Calculated properties

rearranged form of amorphous Si3N4 with F and NH, one impact of a neutral 25 eV Ne atom, incident along the normal, on a line that passes 1.77 Å from H 0.7 Å above the top and 1.30 Å from N at the top, slab at 0 K, at the moment of the greatest force on the projectile by RPBE on r2SCAN geometries (remark: not checked against measurements; one trajectory, not a mean; a learned potential made the glass) → potential energy U, with U = 0 for the slab at rest and the projectile infinitely far away 13.59 eV